Calculated properties

## asymmetric 52.2° grain boundary (3 -4 0)/(2 -11 10) (Σ75) in bcc Nb
r2SCAN + Landauer transport results
remark: this method missed its lab check; may depend on the cell's size
area-specific resistance: 0.662 fΩ m²
average electron reflection coefficient: 55.3 %
Landauer conductance per unit area: 0.8361 ×10¹⁵ S/m²